Computed values

Ag4 Cu1 Ni1 Sn2 (Pm), -1% axial strain in the [100] direction by DFT-r2SCAN -> maximum distance from Cu to its first-shell neighbors 3.189 Å
Cu1 Ni1 S3 Sb1 (P212121), -1% biaxial strain parallel to (001) by DFT-r2SCAN -> maximum distance from Cu to its first-shell neighbors 2.276 Å, ε_zz (z normal to the (001) plane) 0.799 %
Co4Cu5Ni (P2/m), -0.8% uniaxial strain along [100] by DFT-r2SCAN -> maximum distance from Cu to its first-shell neighbors 2.572 Å, mean strain normal to the load axis 0.226 %
CuBi (Pmma) by r2SCAN+D3(BJ) -> maximum distance from Cu to its first-shell neighbors 3.197 Å
Cu2ZnSiS4 (Pc), -0.5% uniaxial strain along [100] by DFT-HSE06 -> maximum distance from Cu to its first-shell neighbors 2.377 Å
Cu1 In1 Se3 Sn1 Te1 (P1), +1.2% axial strain in the [010] direction by DFT-HSE06 -> maximum distance from Cu to its first-shell neighbors 2.620 Å, mean strain normal to the load axis -0.438 %
Cu1 I4 In1 (C2/m), pressurized to 4 GPa by r2SCAN+D3(BJ) -> maximum distance from Cu to its first-shell neighbors 2.804 Å, volumetric change -12.41 %
Cu4Al2InBS8 (C2), -0.5% biaxial strain in the (001) plane by DFT-r2SCAN -> maximum distance from Cu to its first-shell neighbors 2.411 Å, ε_zz (z normal to the (001) plane) 0.407 %
Cu2 Mg1 O3 (Pmmn) by DFT-r2SCAN -> maximum distance from Cu to its first-shell neighbors 2.020 Å
Ni3AgCuGa3 (Pmm2), at 8 GPa by DFT-r2SCAN -> maximum distance from Cu to its first-shell neighbors 2.685 Å, volumetric change -4.899 %
Al7 Cu2 Pt5 (Cmmm), -0.8% biaxial strain parallel to (001) by DFT-r2SCAN -> maximum distance from Cu to its first-shell neighbors 2.877 Å, ε_zz (z normal to the (001) plane) 1.056 %
La2Cu2O5 (Pbam), +2.4% biaxial strain in the (001) plane by DFT-r2SCAN -> maximum distance from Cu to its first-shell neighbors 1.983 Å, ε_zz (z normal to the (001) plane) -1.550 %
Ag3 Cu2 Pd2 (Cm), +3% biaxial strain parallel to (010) by DFT-r2SCAN -> maximum distance from Cu to its first-shell neighbors 3.078 Å, ε_zz (z normal to the (010) plane) -5.300 %
Ba2 Cu1 O3 (Immm), -1.2% axial strain in the [010] direction by DFT-r2SCAN -> maximum distance from Cu to its first-shell neighbors 2.033 Å, mean strain normal to the load axis 0.353 %
C2 Cu1 N3 (Pnma) by DFT-r2SCAN -> maximum distance from Cu to its first-shell neighbors 1.814 Å
Cu1 Nb13 O33 (C2/m), +4.5% biaxial strain parallel to (100) by DFT-HSE06 -> maximum distance from Cu to its first-shell neighbors 1.821 Å, ε_zz (z normal to the (100) plane) -3.270 %